First-principles data

Within r²SCAN, NbV4B6 [No. 65] (remark: metallic, and in good metals electrons carry most of the heat) is found to have a K/μ of 1.20, a longitudinal wave speed c_L of 10.1 km/s, a transverse sound velocity of 6.32 km/s, a mean sound velocity v_m of 6.96 km/s, a Debye temperature of 993 K and a minimum lattice contribution to the thermal conductivity of 2.9 W m⁻¹ K⁻¹. Ni2AsTe [P-6m2] was studied in r²SCAN (remark: metallic, and in good metals electrons carry most of the heat), where its K/μ equals 3.13, its longitudinal wave speed c_L equals 4.63 km/s, its transverse sound velocity equals 2.19 km/s, its mean sound velocity v_m equals 2.47 km/s, its Debye temperature equals 290 K and its minimum lattice contribution to the thermal conductivity equals 0.78 W m⁻¹ K⁻¹. Nb2SeS3 [P3m1] was studied in r²SCAN+rVV10 (remark: metallic, and in good metals electrons carry most of the heat), where its K/μ equals 1.67, its longitudinal wave speed c_L equals 4.28 km/s, its transverse sound velocity equals 2.47 km/s, its mean sound velocity v_m equals 2.74 km/s, its Debye temperature equals 299 K and its minimum lattice contribution to the thermal conductivity equals 0.69 W m⁻¹ K⁻¹. Within r²SCAN+rVV10, SrTeS3 [No. 19] is found to have a K/μ of 1.71, a longitudinal wave speed c_L of 3.85 km/s, a transverse sound velocity of 2.20 km/s, a mean sound velocity v_m of 2.45 km/s, a Debye temperature of 249 K and a minimum lattice contribution to the thermal conductivity of 0.54 W m⁻¹ K⁻¹. Within r²SCAN+rVV10, BaSr2CaSb2O [No. 107] is found to have a K/μ of 1.56, a longitudinal wave speed c_L of 3.93 km/s, a transverse sound velocity of 2.31 km/s, a mean sound velocity v_m of 2.56 km/s, a Debye temperature of 243 K and a minimum lattice contribution to the thermal conductivity of 0.48 W m⁻¹ K⁻¹. GdPd2Si [No. 62] was studied in r²SCAN (remark: metallic, and in good metals electrons carry most of the heat), where its K/μ equals 2.79, its longitudinal wave speed c_L equals 4.58 km/s, its transverse sound velocity equals 2.25 km/s, its mean sound velocity v_m equals 2.53 km/s, its Debye temperature equals 288 K and its minimum lattice contribution to the thermal conductivity equals 0.74 W m⁻¹ K⁻¹. FeTiV4O12 [No. 5] was studied in r²SCAN+U, where its K/μ equals 1.58, its longitudinal wave speed c_L equals 5.43 km/s, its transverse sound velocity equals 3.18 km/s, its mean sound velocity v_m equals 3.53 km/s, its Debye temperature equals 440 K and its minimum lattice contribution to the thermal conductivity equals 1.1 W m⁻¹ K⁻¹. Zr5Al3 [No. 140] was studied in r²SCAN (remark: metallic, and in good metals electrons carry most of the heat), where its K/μ equals 1.86, its longitudinal wave speed c_L equals 5.85 km/s, its transverse sound velocity equals 3.27 km/s, its mean sound velocity v_m equals 3.64 km/s, its Debye temperature equals 395 K and its minimum lattice contribution to the thermal conductivity equals 0.91 W m⁻¹ K⁻¹.